Computed values

With RPBE//rev-vdW-DF2, we obtain for the reaction dmbd* → CH3C(CH)C(CH2)CH3* + H* on Al/Ru-terminated RuAl(110) (dmbd: 2,3-dimethylbutadiene) an activation barrier from the adsorbed reactant of 0.57 eV and an energy of the transition state relative to the gas-phase reactant of -0.19 eV. With rev-vdW-DF2, we obtain for the reaction Mo(CH2CHCH2)Cp(CO)2* → Mo(CH2CHCH2)Cp(CO)* + CO* on Mo(110) precovered with 9.1 CO per nm² (1.75 nm² cell) (remark: this method missed its lab check on clean surfaces' barriers) an activation barrier from the adsorbed reactant of 1.53 eV and an energy of the transition state less that on the clean surface, both relative to the gas of 3.34 eV. Calculations on the reaction Ru(dmbd)(CO)3* → Ru(CH3C(CH2)C(CH2)CH2)(CO)3* + H* on Ru(10-15) precovered with 5.9 O per nm² (1.69 nm² cell, dmbd: 2,3-dimethylbutadiene) with r2SCAN+rVV10//rev-vdW-DF2 (remark: the same calculation in rev-vdW-DF2 missed its lab check on clean surfaces' barriers; the barrier may be too high, as the path starts above the reactants' lowest state; the layer rearranges into a higher form than its reference, and a lower one may exist; the search may have missed a lower arrangement of the layer) yield an activation barrier from the adsorbed reactant of 1.23 eV and an energy of the transition state relative to the gas-phase reactant of -2.61 eV. With optB88-vdW//rev-vdW-DF2, we obtain for the reaction CoCp(CO)2* → Co(cyclo[CCHCHCHCH])(CO)2* + H* on Si-terminated CoSi2(111) precovered with 6.1 Co per nm² (1.49 nm² cell) (remark: the same calculation in rev-vdW-DF2 missed its lab check on clean surfaces' barriers; an adsorbed state may be short-lived; it may split as it lands) an activation barrier from the adsorbed reactant of 0.74 eV. With optB88-vdW//rev-vdW-DF2, we obtain for F transfer from Al(N(CH<sub>3</sub>)<sub>2</sub>)F* to the Al-terminated D023-ZrAl<sub>3</sub>(110) surface, forming Al(N(CH<sub>3</sub>)<sub>2</sub>)* + F* (remark: the same calculation in rev-vdW-DF2 missed its lab check) an activation barrier from the adsorbed reactant of 0.71 eV. With r2SCAN+rVV10//rev-vdW-DF2, we obtain for the reaction Ir(hfac)(CO)2* → Ir(hfac)(CO)* + CO* on Ir(111) precovered with 5.6 NH per nm² (1.61 nm² cell, hfac: hexafluoroacetylacetonate) (remark: the same calculation in rev-vdW-DF2 missed its lab check on clean surfaces' barriers; the layer rearranges into a lower form than its reference; the layer has a lower arrangement that the search missed; the barrier may be too high, as the path starts above the reactants' lowest state; counts from the reactant's rearranged layer; the top may be too high, as its layer is in a higher form than the reactant's; the search may have missed a lower arrangement of the layer) an activation barrier from the adsorbed reactant of 0.83 eV. Calculations on the reaction Ti(CH3)2Cp2* → Ti(cyclo[CCHCHCHCH])(CH3)2(Cp)* + H* on Si-terminated C54-TiSi2(111) precovered with 8.8 Si per nm² (1.82 nm² cell) with optB88-vdW//rev-vdW-DF2 (remark: the same calculation in rev-vdW-DF2 missed its lab check on clean surfaces' barriers; a pose with a barely broken bond is lower; an adsorbed state may be short-lived; the search may have missed a lower arrangement of the layer) yield an activation barrier from the adsorbed reactant of 0.92 eV. Calculations on Cu(acac)2* ⟶ Cu(acac)* + acac* over Al-terminated θ-CuAl<sub>2</sub>(001) at a precoverage of 5.5 C<sub>2</sub>H<sub>5</sub> nm⁻² (1.83 nm² cell, acac: acetylacetonate) with RPBE//rev-vdW-DF2 (remark: the surface itself rearranges; the layer rearranges into a higher form than its reference, and a lower one may exist; an adsorbed state may be short-lived; it may split as it lands; the reactant is unbound in this method, so this means little; the top lies below the separated reactants or products) yield an activation barrier from the adsorbed reactant of -0.53 eV. With r2SCAN+rVV10//rev-vdW-DF2, we obtain for dissociation of adsorbed Si<sub>3</sub>H<sub>8</sub> into adsorbed SiH<sub>3</sub>SiHSiH<sub>3</sub> and adsorbed H on Ni-terminated δ-Ni<sub>2</sub>Si(100), axes ordered b < a < c, at a PF<sub>3</sub> precoverage of 2.9 nm⁻² (1.05 nm² cell) (remark: the same calculation in rev-vdW-DF2 missed its lab check on clean surfaces' barriers; the layer rearranges into a higher form than its reference, and a lower one may exist; an adsorbate has partly split; it may split as it lands) an activation barrier from the adsorbed reactant of 0.07 eV. With optB88-vdW//rev-vdW-DF2, we obtain for TiI(ad) → Ti(ad) + I(ad) on the Al-terminated Al<sub>3</sub>Ti(110) slab pre-dosed with 10.7 C per nm² (1.4 nm² cell) (remark: the same calculation in rev-vdW-DF2 missed its lab check on clean surfaces' barriers; the surface itself rearranges; the layer has a lower arrangement that the search missed; may include a further rebuilding of the surface) an activation barrier from the adsorbed reactant of 0.23 eV. With RPBE//rev-vdW-DF2, we obtain for the reaction RhO(MeCp)* → Rh(MeCp)* + O* on Rh(100) (remark: a bond is so stretched that an adsorbate may be little more than its pieces) an activation barrier from the adsorbed reactant of 0.44 eV. With r2SCAN+rVV10//rev-vdW-DF2, we obtain for the reaction MoO2Br2* → MoOBr2* + O* on Si-terminated tetragonal MoSi2(112) precovered with 6.5 CH3 per nm² (1.24 nm² cell) (remark: the same calculation in rev-vdW-DF2 missed its lab check on clean surfaces' barriers; the surface itself rearranges; the layer rearranges into a higher form than its reference, and a lower one may exist; it may split as it lands; the layer has a lower arrangement that the search missed; the saddle has no imaginary mode on a rigid slab; may include a further rebuilding of the surface) an activation barrier from the adsorbed reactant of 0.21 eV.